DFT results

MgO, nitrogen-on-oxygen substitution paired with a magnesium vacancy (NO–VMg), charge -1, spin 1, about C2v symmetry, nucleus: Mg with 5 O at 2.01 to 2.09 Å and 1 N at 2.24 Å, 2.24 Å from the atom with the most spin / DD-PBE0 on HSE06 geometries / ²⁵Mg quadrupolar coupling constant CQ: 4.98 MHz / ∫(ρ↑ − ρ↓) dV over the atom's Voronoi cell: 0.031 electrons